crystal; space group; theory; result
InTaRh2; I4/mmm, tetragonal; r2SCAN; "unscreened Drude plasma energy 3.00 eV; lowest bare plasma energy over all polarisations 2.17 eV; lowest plasmon frequency 15.35 eV; absorptance averaged over the solar spectrum in the opaque limit 48 %; visible light transmittance of a 10 nm film 17 %; width of the photon-energy range with hyperbolic dispersion 0.00 eV"
Ca3BiAs; Pmmn; r²SCAN+rVV10; "stiffness coefficient c44 24.3 GPa; stiffness coefficient c55 35.4 GPa; stiffness coefficient c66 26.7 GPa"